Simulation summary

Within DFT-PBEsol, monoclinic Al₁₅AgNi₂Mo₃ (Cm) is found to have a calculated Eg of 0.0 eV. Within PBEsol+SOC, tetragonal InMnZr₂ (P4/mmm) (under 7.5 GPa pressure) is found to have a magnetization M of 0.7 μB/atom. Within LAK, tetragonal Zr₂Ti₂O (P4/mmm) (-0.8% biaxial strain parallel to (110)) is found to have an average volume per atom of 17 A^3/atom. Within DFT-r2SCAN, Pd2Ge3 (P63/mmc) is found to have a min. optical phonon freq. at Γ (imag. as negative) of 29.17 cm⁻¹.